Simulation summary

Within r2SCAN on HSE06 geometries, a Co_Si center in 4H-SiC (4H polytype, charge -1, spin 2, on the hexagonal site of Si, about Cs symmetry, nucleus: Co with 4 C at 1.98 to 2.00 Å, part of the defect and with the most spin) (remark: transition-metal guests' couplings missed their lab check; the ground state is unsure; the orbital term is left out, and may be large; in a test radical the isotropic part was over 25% off the all-electron value) is found to have a ⁵⁹Co Fermi contact coupling constant of -63.3 MHz and a ⁵⁹Co dipolar hyperfine term A_dip (A_∥ = A_iso + 2A_dip) of 36.4 MHz.
A Co_Ga center in wurtzite GaN (P63mc) (charge 0, spin 2, about Cs symmetry, nucleus: Co with 4 N at 1.94 to 1.96 Å, part of the defect and with the most spin) was studied in DD-PBE0 on HSE06 geometries (remark: transition-metal guests' couplings missed their lab check; the orbital term is left out, and may be large), where its ⁵⁹Co Fermi contact coupling constant equals -124 MHz and its ⁵⁹Co dipolar hyperfine term A_dip (A_∥ = A_iso + 2A_dip) equals 43.4 MHz.